Calculated properties

Calculations on LaFe2Al2B (P4/mmm, tetragonal) with r2SCAN meta-GGA yield a C_abs/V of a small sphere in water (400–700 nm) of 16 μm²/μm³ and a C_abs/V of a small sphere in water (700–1350 nm) of 6.5 μm²/μm³.